At the r2SCAN level, an O atom (bonded to 1 In, 1 Ga and 1 Zn; 3.14 Å from the defect) at an O vacancy (charge 0; the missing O was bonded to 1 In, 1 Ga and 1 Zn; nearest metals Zn at 1.6 Å, Ga at 1.9 Å, In at 1.9 Å, Ga at 2.6 Å and Ga at 3.0 Å) in glassy InGaZnO₄ (remark: such values missed their lab check; a learned potential made the glass) shows a ¹⁷O QCC (C_Q) of 5.54 MHz and an electric-field-gradient (EFG) asymmetry η of 0.22.